Q: What does DFT-HSE06 give for a Zn atom (bonded to 5 O at 1.97 to 2.28 Å; 6.8 Å into the amorphous InGaZnO4 from the interface) in a stack of amorphous InGaZnO4 capped with amorphous Al2O3 (remark: one small model of the interface)?
A: The ground-state IAO charge of Zn is 1.53 e.

Task: estimate the DFT-HSE06 result for a Zn atom (bonded to 1 F at 1.96 Å and 3 O at 2.02 to 2.04 Å; bonded to the added F; 2.3 Å into the amorphous InGa3Zn2O8 from the interface) at an O vacancy with added F (charge +1; 0.8 Å into the amorphous InGa3Zn2O8 from the interface) in a stack of amorphous InGa3Zn2O8 capped with amorphous HfO2 (remark: one small model of the interface; includes a wider rearrangement of the stack).
Answer: ground-state IAO charge of Zn 1.56 e

Task: estimate the DFT-HSE06 result for a Zn atom (bonded to 4 O at 1.86 to 2.17 Å; 4.3 Å from the defect's centre; 1.3 Å into the amorphous InGaZnO4 from the interface) at an O vacancy with added H (charge +3; 1.2 Å into the amorphous InGaZnO4 from the interface) in a stack of amorphous InGaZnO4 capped with amorphous SiO2 (remark: one small model of the interface; includes a wider rearrangement of the stack; atoms move off their sites; the passivant doesn't stay bonded at the defect).
Answer: ground-state IAO charge of Zn 1.53 e

Q: What does DFT-HSE06 give for a Zn atom (bonded to 2 O at 1.92 to 2.04 Å and 1 In at 2.60 Å; 1.5 Å from the defect's centre; 2.5 Å into the amorphous In3GaZn2O8 from the interface) at an O vacancy (charge 0; 2.8 Å into the amorphous In3GaZn2O8 from the interface) in a stack of amorphous In3GaZn2O8 capped with amorphous Al2O3 (remark: one small model of the interface; includes a wider rearrangement of the stack)?
A: The ground-state IAO charge of Zn is 1.21 e.